First-principles data

- BaNaCuO2 (space group C2/c): DFT-PBE shear modulus (Hill average) 12.16 GPa, Young's modulus (Hill average) 33.44 GPa, highest zone-centre vibration of the computed cell 579.5 cm⁻¹, Poisson's ratio (Hill average) 0.375, longitudinal speed of sound in a polycrystal 3.600 km/s, transverse speed of sound in a polycrystal 1.609 km/s
- NdMn6Si6 (space group P6/mmm): MACE-MPA-0 (machine-learned potential) shear modulus (Hill average) 77.31 GPa, Young's modulus (Hill average) 192.3 GPa, elastic constant C11 198.0 GPa, elastic constant C12 91.41 GPa, elastic constant C13 53.18 GPa, elastic constant C33 350.4 GPa
- GaAlSbAs (space group Cm): SevenNet-0+D3(BJ) (machine-learned potential) shear modulus (Hill average) 19.86 GPa, Young's modulus (Hill average) 53.40 GPa, highest zone-centre vibration of the computed cell 306.7 cm⁻¹, energy of mixing from GaAlSb2 and GaAlAs2 in the Cm structure 1.892 meV/atom
- In3AuSn (space group Cm): MACE-MPA-0 (machine-learned potential) shear modulus (Hill average) 7.61 GPa, Young's modulus (Hill average) 21.40 GPa, Poisson's ratio (Hill average) 0.406, longitudinal speed of sound in a polycrystal 2.368 km/s, transverse speed of sound in a polycrystal 0.940 km/s, elastic Debye temperature 107.8 K